Calculated properties

When In incorporated on the Mg sublattice (site 3 of 4) in Mg7NiO8 in P4/mmm (1 of 28 replaced) is calculated with DFT (r2SCAN), the unit-cell parameter a is 4.226 Å, the cell parameter along the c axis is 8.435 Å, the doped-site bond distance d_avg, averaged over the 6 nearest neighbours is 2.143 Å and the volumetric strain based on volume per atom is 1.673 %.